DFT results

[r2SCAN+rVV10] TlTaNiS3 [Cmcm]: average volume per atom = 19 Å³/atom
[r2SCAN+rVV10] CsFe2Te3 [Cmcm, no. 63]: average volume per atom = 33 Å³/atom
[HSE06] BaTiF6 [R-3m]: theoretical min. direct gap = 6.95 eV, D_calc = 4.25 g/cm³, formation energy ΔEcp relative to the most competing phases = -97 meV atom⁻¹
[r2SCAN+rVV10] BaSrHf2O6 [P42/mcm, no. 132]: enthalpy of formation = -3.7 eV atom⁻¹
[HSE06+D3] CdTcI2Cl4 [P-1, no. 2]: theoretical min. direct gap = 1.10 eV, D_calc = 4.71 g/cm³
[r2SCAN] K2NaAlH5 [Amm2, no. 38]: enthalpy of formation = -0.3 eV atom⁻¹
[r2SCAN+rVV10] melonite (NiTe2): centroid of the occupied nickel d states = -2.60 eV
[HSEsol] KAuS2 [P4/mbm, no. 127]: net magnetic moment μ = 0.0 μB/atom
[r2SCAN, fully quasi-harmonic] B2O3 [Cc, no. 9]: orientationally averaged coefficient of linear thermal expansion αL at 300 K from fully quasiharmonic r²SCAN calculations = 47.5 ppm/K; vs experiment: B2O3 (amorphous): linear thermal expansion coefficient = 15.5 10⁻⁶/K (298 K)
[HSEsol] SrAuAs [P63/mmc, no. 194]: net magnetic moment μ = 0.0 μB/atom
[PBE] EuTa2O6 [P4/mmm, no. 123]: maximum atomic magnetic moment μ_max = 6.61 μB, μ_0M_s = 0.00 T, abs(P(EF)) = 0.0 %, magnetic energy difference ΔE = E_other − EFM (lowest-energy other order) = -4 meV per magnetic atom
[r2SCANh] LiSrNbS4 [I-4, no. 82]: average volume per atom = 25 Å³/atom
[HSE06] Cs2TlCuF6 [Fm-3m, no. 225]: maximum atomic magnetic moment μ_max = 1.25 μB, μ_0M_s = 0.00 T
[r2SCAN+rVV10] K2Cu3SiF12 [Pn-3m, no. 224]: D_calc = 3.71 g/cm³, formation energy ΔEcp relative to the most competing phases = 64 meV atom⁻¹
[r2SCAN+U] Cs2NaCrCl6 [Fm-3m, no. 225]: average volume per atom = 28 Å³/atom
[PBEsol, Reuss's bound at 300 K] Rb2Lu3AuO6 [R-3m, no. 166]: Reuss lower bound on the bulk modulus at T = 300 K from GGA-PBEsol = 95 GPa
[HSE06] Lu2AgNbO6 [R3, no. 146]: enthalpy of formation = -2.8 eV atom⁻¹
[r2SCAN] Ba3CaRu2O9 [P63/mmc, no. 194]: maximum atomic magnetic moment μ_max = 1.41 μB, μ_0M_s = 0.00 T
[r2SCAN+U with independent particles and r2SCAN+U's gap] Na2NiFeO4 [P-1, no. 2], gap: own, wavelength: 589, thickness: 500: difference in optical absorption threshold between polarizations = 0.23 eV, abs. coeff. (589 nm) = 12.84 per μm, maximum theoretical power conversion efficiency (PCE) of a solar absorber layer 500 nm thick = 21.6 %, independent-particle electronic dielectric constant = 5.81
[PBE] Sm2NbN3 [P-3m1, no. 164]: bulk elastic modulus = 192 GPa
[r2SCAN+rVV10] Pd2InTe4 [C2/m, no. 12]: enthalpy of formation = -0.3 eV atom⁻¹
[vdW-DF3-opt2] InGeSe3 [P-31m, no. 162]: D_calc = 5.50 g/cm³, formation energy ΔEcp relative to the most competing phases = -31 meV atom⁻¹
[r2SCAN] TiV2H6 [Immm, no. 71], no spin: enthalpy of formation = -0.3 eV atom⁻¹
[r2SCAN+rVV10] Fr2PdBr4 [Cmce, no. 64]: D_calc = 5.58 g/cm³, formation energy ΔEcp relative to the most competing phases = -6 meV atom⁻¹